Calculated properties

MgIn2Ga2O7 (magnesium indium gallium oxide) in P63mc | r²SCAN | magnetic moment: 0.0 μB/atom
Al2Ti6N9H2 in P-3m1, (0001) face | r²SCAN | work function: 1.5 eV
LaO2 (lanthanum oxide) in I4/mmm | r²SCAN | formation energy: -2.9 eV/atom
Zr2Te3 (zirconium telluride) in P63/mmc | vdW-DF-cx | magnetic moment: 0.0 μB/atom
Sc3InTe6 in R3, temperature: 900, bands: hse06, carriers: holes, doping: 19 | AMSET without the carriers' screening of phonons (r2SCAN's bands fitted to HSE06's, with spin-orbit coupling) | mobility of holes at 900 K by AMSET: 23 cm²/(V s) | mobility of holes at 900 K by AMSET along the second-best axis: 19 cm²/(V s) | share of polar phonons in the pure crystal's scattering of holes at 900 K: 97 % | rate at which polar phonons scatter holes in the pure crystal at 900 K: 156.8 per ps | mobility with 10¹⁹ holes per cm³ at 900 K by AMSET: 22 cm²/(V s) | conductivity with 10¹⁹ holes per cm³ at 900 K by AMSET: 53 S/cm
intermetallic La2Y in P63/mmc, spin-orbit: if heavy | r²SCAN | logarithmic mean energy of the phonons that couple in r2SCAN, with any correction for spin-orbit coupling: 6.1 meV | London penetration depth without defects in r2SCAN, with any correction for spin-orbit coupling: 116 nm | coherence length without defects in r2SCAN, with any correction for spin-orbit coupling: 5 nm | spread of the superconducting gap over the Fermi surface in r2SCAN, with any correction for spin-orbit coupling: 36 % | product of λ and the phonons' mean square energy in r2SCAN, with any correction for spin-orbit coupling: 126 meV²
pyrochlore WO3, (111) face | r2SCAN+U (remark: perhaps lowered by a distortion) | surface energy: 0.7 J/m2
Ag2HgSiTe4 in Pmn21 | phonons at Γ and the response to a field (r2SCAN) | static permittivity, as AMSET was given it: 15.5 | polar phonon's effective energy: 9 meV